Calculated properties

Crystal & Symmetry & Case & Functional & Remark & Result \\
\hline
N$_{2}$O* → NO* + N* on acac-precovered Ir(111) (3.1 acac/nm²) & - & 1.61 nm² cell, acac: acetylacetonate & RPBE//rev-vdW-DF2 & the layer rearranges into a lower form than its reference; the layer has a lower arrangement that the search missed; the barrier may be far too high, as the path may not begin at the reactant's lowest pose; the search may have missed a lower arrangement of the layer & E$_{TS}$ − E(separately adsorbed products) 1.41 eV \\
zinc-blende indium phosphide & F-43m, #216 & Se substituting for P paired with a P antisite on the In site, in its lowest form at each charge & DD-r2SCAN & the pair may not be bound & charge-state +2 relaxation volume, Fermi level pinned to the valence band edge 0.1 Å3; ΔV$_{rel}$ (q = +2, E$_{F}$ = E$_{C}$) 28.2 Å3; sensitivity of the defect formation energy to biaxial tensile strain in the (001) plane, charge state +2, electron chemical potential at the VBM -1 meV/%; rate of change of the formation energy with uniaxial-stress tensile strain along [110], q = +2, Fermi energy at the valence band edge, lowest value over orientations -38 meV/%; max ∂E$_{form}$/∂ε for [110] uniaxial stress, tension positive, maximum taken over orientations, charge state q = +2, ε$_{F}$ = VBM 38 meV/% \\
InGaZnO$_{4}$ in a low-density amorphous state at 5.24 g/cm³ & - & O atom (bonded to 1 In and 3 Zn; 2.81 Å from the defect) at an O vacancy with one H 2.1 Å away (charge -1; as H on metal; the missing O was bonded to 2 Ga and 1 Zn; the metals nearest to the vacant site are Ga at 1.4 Å, Ga at 1.4 Å, Zn at 1.9 Å, Ga at 3.8 Å and In at 3.8 Å) & DFT-r2SCAN & not checked against measurements; a learned potential made the glass; metals trap two of the electrons, and in HSE06 such forms are almost never as stable as charge +1; without the cell's charged background, about 0.2 eV higher per unit of positive charge; with the core hole its sign may differ & ΔE$_{B}$(O 1s, initial state) with respect to the pristine-film O average 0.10 eV; initial-state O 1s core-level shift (CLS) from the same atom's binding energy in the pristine structure -0.23 eV \\
dissociation of adsorbed Al(CH$_{3}$)F into adsorbed Al(CH$_{3}$) and F on Pt(111) & - & - & rev-vdW-DF2 & this method missed its lab check; a bond is so stretched that an adsorbate may be little more than its pieces & E$_{TS}$ − E$_{IS}$, with the adsorbed reactant as initial state 2.01 eV \\
the aqueous equilibrium [Pd(C3H3O4)(H2O)3]⁺ ⇌ [Pd(C3H2O4)(H2O)2] + H2O + H⁺ & - & ligand, in any protonation state: malonate & DLPNO-CCSD(T)/CBS//B3LYP-D4 plus ωB97M-V/SMD solvation with no outer waters and a literature proton hydration energy & the same calculation in ωB97M-V/SMD missed its lab check; the method's mean absolute error on like measurements is 4.4 log units & pKa (25 °C) -4.3 \\
iPrOH adsorbed on Ge(100)-(2×1), with one OH and one H on each dimer, and every OH on the same side of the row & - & coverage 0.78 per nm², intact & r2SCAN+rVV10 & - & sum of the net atomic Bader charges over the adsorbate 0.01 e; vacuum level shift upon adsorption 0.04 eV \\
amorphous In-Ga-Zn oxide (In:Ga:Zn = 1:4:1) & - & Ga atom (bonded to 4 O; 3.80 Å from the defect) at interstitial H (charge -1; as H on metal; nearest metals In at 1.7 Å, Ga at 2.6 Å, In at 2.7 Å, Ga at 2.8 Å and Zn at 2.8 Å) & LAK on r2SCAN geometries & such values missed their lab check; a learned potential made the glass; usually not the lowest form at this charge & quadrupole interaction constant C_Q of the ⁷¹Ga nucleus -12.5 MHz \\
the reactant complex of the gas-phase ligand exchange WH2Cl3 + BH3 → WH3Cl2 + BH2Cl & - & doublet & ωB97X-D3(BJ) & - & net charge of the first reactant fragment from Hirshfeld population analysis -0.06 e; fragment spin population of reactant 1 0.98 \\
zirconium-doped wurtzite Zn$_{0.67}$Mg$_{0.33}$O (4.17% of the cation sites) with 4.17% compensating cation vacancies & - & stress-free, one quasi-random Zn28Mg16Zr2O48 cell & HSE06 on r2SCAN+rVV10 geometries & this method missed its lab check & calculated E$_{g}$ (counting any defect levels) 3.31 eV \\
theta-alumina & C2/m, #12 & interstitial H atom paired with N substituting for O, charge +1, spin 1/2, on the O site with 3 Al at a mean 1.79 Å, about C1 symmetry, nucleus: O with 3 Al at 1.75 to 1.89 Å, 2.6 Å from the atom with the most spin & r2SCAN on HSE06 geometries & this charge is never the stable one & ¹⁷O quadrupolar coupling constant C$_{Q}$ 2.93 MHz; Voronoi atomic spin population ρ 0.062 electrons \\
(100) surface of Si$_{0.5}$Ge$_{0.5}$ in the 2×1 reconstruction with one Cl at each end of every dimer & - & etch step Cl2(g) → Cl (held as an anion, near the surface but with no covalent bond to it) + Cl (on the site's neighbour Ge and the site's own Si), with the surface's Ge-Si (the named bond) parted (the first reaction of Cl2 near the Si-Ge dimer bond of (*Ge)2(*GeCl)SiCl), near the site: one Ge that starts bonded to Cl at 2.16, Si at 2.40, Si at 2.41 and Si at 2.46 Å, 1.22 nm² cell & transition-state theory on r2SCAN+rVV10 & this method missed its lab check on barriers; another bond may react more easily; one random arrangement of the alloy & log10(r/s⁻¹) for barrier crossing per vacant site from the gas at 1 Torr and 25 °C -4.0; log10(r/s⁻¹) for barrier crossing per vacant site from the gas at 1 Torr and 250 °C -1.3; log10(r/s⁻¹) for barrier crossing per vacant site from the gas at 1 Torr and 600 °C 0.3; base-10 logarithm of the first-order rate constant in s⁻¹ for reaction of the adsorbed reactant at 25 °C 2.4; base-10 logarithm of the first-order rate constant in s⁻¹ for reaction of the adsorbed reactant at 250 °C 6.3 \\
reaction Ru(chd)(CO)3* → Ru(chd)(CO)2* + CO* on Ru(10-11) & - & chd: 1,3-cyclohexadiene & optB88-vdW//rev-vdW-DF2 & the same calculation in rev-vdW-DF2 missed its lab check; no saddle, as the path falls straight to the products & ΔE$_{max}$ of the proposed path vs. adsorbed reactant 0.10 eV; E$_{max}$(proposed path) − E(gas-phase reactant) -4.07 eV \\
amorphous In-Ga-Zn-O (In:Ga:Zn = 2:1:2) & - & O atom (bonded to 1 Ga and 3 Zn; 3.34 Å from the defect) at an O vacancy (charge +2; the missing O was bonded to 2 In and 1 Zn; nearest metals In at 1.7 Å, In at 2.4 Å, Zn at 2.8 Å, Ga at 3.1 Å and Zn at 3.5 Å) & DFT-r2SCAN & such values missed their lab check; a learned potential made the glass & ¹⁷O quadrupolar coupling constant C_Q 1.82 MHz; electric field gradient asymmetry parameter 0.76 \\
amorphous In-Ga-Zn oxide (In:Ga:Zn = 1:2:1) & - & O atom (of a hydroxyl; neighbours Ga at 1.89 Å (which has 5 O), Ga at 2.05 Å (5 O); H at 1.001 Å; 1.0 Å from the defect) at interstitial H (charge +1; as a hydroxyl; nearest metals Ga at 2.4 Å, Ga at 2.4 Å, Zn at 2.6 Å, Zn at 2.7 Å and In at 2.8 Å), 1 eV broadening, energy scale calibrated to ZnO's measured peak & LAK with a full core hole on r2SCAN geometries & not checked against measurements; a learned potential made the glass & σ$_{peak}$ (O K-edge absorption, 1st of 2 peaks) 0.95 Mb; σ$_{abs}$ at O K-edge peak 2 of 2 1.58 Mb \\
hexagonal rhenium & P6$_{3}$/mmc, #194 & unsupported Ø 1.25 nm nanowire with [2-1-10] axial orientation, made, 23 atoms per repeat, 300 K, current along the wire & PBEsol + non-self-consistent spin-orbit coupling on rescaled r2SCAN geometries & not checked against measurements & ballistic conductance for a Fermi level shift of -0.2 eV 15.8 G₀; ballistic conductance for a Fermi level shift of -0.1 eV 15.5 G₀; ballistic conductance for a Fermi level shift of +0.1 eV 16.9 G₀; ballistic conductance for a Fermi level shift of +0.2 eV 16.6 G₀ \\
amorphous In-Ga-Zn-O (In:Ga:Zn = 2:3:1) & - & O atom (neighbours Ga at 1.82 Å (which has 4 O), Ga at 1.91 Å (5 O), In at 2.17 Å (6 O)), defect-free, quenched sample 6, 1 eV broadening, energy scale calibrated to ZnO's measured peak & r2SCAN with half a core hole & such values missed their lab check; a learned potential made the glass & O K-edge onset energy (σ = 0.25 Mb) 532.60 eV; centroid energy of the O K-edge absorption spectrum between 528 and 548 eV 539.35 eV; 1st peak energy in O K-XANES (of 2 peaks) 533.9 eV; O K-edge NEXAFS peak energy (2nd peak out of 2) 540.0 eV \\
elementary step CH$_{3}$CHCH$_{2}$* → CH$_{2}$CHCH$_{2}$* + H* on δ-phase Ni$_{2}$Si(100) in the b < a < c axis setting (Ni termination) with Si pre-adsorbed at 13.4 per nm² & - & 1.05 nm² cell & harmonic transition-state theory on optB88-vdW//rev-vdW-DF2 & the same calculation in rev-vdW-DF2 missed its lab check on clean surfaces' barriers; the surface itself rearranges; the barrier may be too high, as the path starts above the reactants' lowest state & base-10 logarithm of the forward reaction rate constant in s⁻¹ at 200 °C -1.2; base-10 logarithm of the forward reaction rate constant in s⁻¹ at 300 °C 1.3; base-10 logarithm of the forward reaction rate constant in s⁻¹ at 400 °C 3.2; common logarithm of the rate constant of the back reaction in s⁻¹ per site, at 300 °C and unit coverages 2.0 \\
otherwise H-covered 4H-SiC(11-20) & - & band of the Si-H stretch of SiH bonded to three C (the lower in wavenumber of 2 such; one mode per cell) beside the reacting site before the step SiH4(g) → SiH3* + H* (at two bonded surface atoms (bare Si and bare C)), 1.1 nm² cell & rev-vdW-DF2 & - & harmonic frequency 2072 cm⁻¹ \\
one Mn adatom on the Ta(110) surface biaxially compressed by 3% & - & - & transition-state theory on PBEsol with r2SCAN+rVV10's prefactor & not checked against measurements & surface-diffusion hop rate per path, lowest-barrier direction, 25 °C 4.9e+06 s⁻¹; surface-diffusion hop rate per path, lowest-barrier direction, 100 °C 6.9e+07 s⁻¹; surface-diffusion hop rate per path, lowest-barrier direction, 250 °C 1.4e+09 s⁻¹; surface-diffusion hop rate per path, lowest-barrier direction, 400 °C 7.3e+09 s⁻¹ \\
β-Si3N4(0001) with 6.0 OH and 6.0 NH per nm² & - & reaction O-H* + AlMe3 → O-AlMe2* + CH4 (first ligand exchange), 1.50 nm² cell & HSE06-D3(BJ)//r2SCAN+rVV10 with a ωB97M-V cluster correction & not checked against measurements & reactant adsorption energy (negative if bound) -1.20 eV; energy of reaction ΔE$_{r}$ (reactants and products both separated) -2.04 eV; pre-desorption reaction energy E$_{rxn}$ (vs. separated reactants) -2.32 eV; gaseous product desorption energy 0.28 eV \\
Rh(acac)3 adsorbed on Rh(211) precovered with 0.6 CH3 per nm² & - & 1.78 nm² cell, acac: acetylacetonate & rev-vdW-DF2 & this method missed its lab check on clean surfaces & adsorption energy, with more negative values meaning stronger binding -2.82 eV; shift in adsorption energy vs. the clean surface (positive if weaker) 0.01 eV \\
one adsorbed Re atom on the bare (110) surface of NiAl & - & unreacted with the surface & RPBE & the same calculation in r2SCAN+rVV10 missed its lab check & binding energy relative to the free atom (positive = bound) 3.35 eV \\
cubic yttrium oxide & Ia-3, #206 & bixbyite-type structure, in tension along [100], other stresses relaxed & RPBE & not checked against measurements; in r2SCAN an instability sets in before the peak; the crystal gives way abruptly & engineering tensile strain at peak stress 21.2 % \\
amorphous In-Zn-O with In:Zn = 1:2 & - & O atom (bonded to 2 In and 2 Zn; 3.04 Å from the defect) at an O vacancy with one H 2.4 Å away (charge -1; as H on metal; the missing O was bonded to 2 In and 2 Zn; the metals nearest to the vacant site are In at 1.8 Å, Zn at 2.2 Å, In at 2.4 Å, Zn at 2.4 Å and Zn at 3.5 Å) & LAK on r2SCAN geometries & such values missed their lab check; a learned potential made the glass; it may ionize in a larger cell; metals trap two of the electrons, and in HSE06 such forms are almost never as stable as charge +1 & ¹⁷O quadrupolar coupling constant C_Q 1.87 MHz \\
clean (110) surface of tungsten & - & surface W atom (bonded to 10 W, and to O and S of the adsorbate; 0.1 Å above the adsorbate-free surface's top heavy atom) beside reacted SOCl2 (split into S (on W), O (on W) and 2 × Cl (on W)), coverage 0.88 per nm² & r2SCAN on r2SCAN+rVV10 geometries & other products may be lower & W Bader charge (ground state) 0.47 e; Bader charge on W in the core-hole state, including the charge of the hole -0.07 e \\
hydroxylated anatase TiO$_{2}$(001) surface (4.7 terminal OH/nm²) & - & Si atom (in Cl3Si; bonded to 3 Cl, and to O of the surface) of the adsorbed product of the step O-H* + SiCl4 → O-SiCl3* + HCl, coverage 0.78 per nm² & r2SCAN ΔSCF on r2SCAN+rVV10 geometries & not checked against measurements; the real surface's full reconstruction is left out; the product may have lower forms & Si 2p3/2 XPS peak shift in binding energy, referenced to Si with 4 bonded Cl neighbours in SiCl$_{4}$ vapour -1.45 eV; Si 2p3/2 CLS in the initial-state approximation, relative to Si bonded to 4 Cl in an isolated SiCl$_{4}$ molecule -0.42 eV; screening term in ΔE$_{B}$(Si 2p3/2) relative to Si bound to 4 Cl in SiCl$_{4}$(g) -1.03 eV \\
an O vacancy holding one H in amorphous In-Ta oxide (In:Ta = 5:1) & - & mean over sites & HSE06 (relaxed in HSE06) & a learned potential made the glass; not checked against measurements; in r2SCAN it would probably ionise first at some sites & minimum one-step diffusion barrier for H hopping between metal neighbors in the +1 charge state 1.18 eV; easiest single-hop barrier for conversion of metal-bound hydrogen to hydroxyl, charge state +1 1.21 eV \\
an extra Ir atom in amorphous ZrSiO4 & - & Fermi level at mid-gap & DD-PBE0 on r2SCAN geometries & not checked against measurements; a learned potential made the glass & minimum-energy charge state q 1 e \\
wurtzite AlN with Ca on 16.7% of the cation sites and Zr on 16.7% of the cation sites & - & (0001) film at -3% biaxial strain, one quasi-random Al32Ca8Zr8N48 cell, uniform polarization reversal through the layered hexagonal structure & DFT-PBEsol & not checked against measurements & ΔE between final and initial polarization states, E$_{final}$ − E$_{initial}$, with dopants kept on their original sites -13.9 meV per formula unit; P$_{s}$ along c (ΔP/2) 127.6 μC/cm2 \\
HfO$_{2}$-covered Si(001) & - & O atom (bonded to 1 H at 0.96 Å and 2 Hf at 2.13 to 2.18 Å; bonded to the added H; 2.3 Å into the amorphous HfO2 from the interface) at an O vacancy with added H (charge +1; 1.7 Å into the amorphous HfO2 from the interface) in a stack & HSE06 ΔSCF & atoms' shifts narrowly missed their lab check; one small model of the interface; atoms move off their sites; the passivant doesn't stay bonded at the defect & O 1s core-level shift with respect to the mean binding energy in the interior of a-HfO$_{2}$ without the defect 1.83 eV \\
amorphous Ga-Zn-O with Ga:Zn = 2:1 & - & Ga atom (bonded to 5 O; to 4 O without the defect; 2.65 Å from the defect) at interstitial H (charge -1; as a hydroxyl; nearest metals Ga at 2.4 Å, Ga at 2.4 Å, Ga at 2.6 Å, Ga at 2.9 Å and Ga at 3.0 Å) & DFT-r2SCAN & such values missed their lab check; a learned potential made the glass; metals trap two of the electrons; includes a lasting rearrangement of the glass; the sign means little, as η is near 1 & quadrupole interaction constant C_Q of the ⁷¹Ga nucleus -5.5 MHz; electric field gradient asymmetry parameter 0.93 \\
polar tetragonal (P4mm) PbZr$_{0.5}$Ti$_{0.5}$O$_{3}$(001) slab between the (001) faces of two short-circuited vanadium electrodes & - & 17 cation planes thick, ending in (Zr,Ti)O2, ordered alloy, bcc V strained to fit the film, abrupt single-domain model & PBEsol on r2SCAN+rVV10 geometries & the same calculation in r2SCAN+rVV10 missed its lab check; the electrode is strained by up to 5.3%; carriers spilled into the film in r2SCAN+rVV10, so barriers and fields reflect a pinned band edge, not the interface; electrons in the film probably pin an interface's barrier; includes any change in the interface's bonding & change in the interfacial barrier E$_{C}$ − E$_{F}$ on ferroelectric switching (P away from minus toward the electrode) 0.23 eV \\